Calculations on Cl on Si's site near Si on Ni's site in nickel monosilicide (Pnma, No. 62) with GGA-PBEsol (remark: not checked against measurements) yield a formation energy relative to that of off-center Cl on Ni's site of -0.15 eV.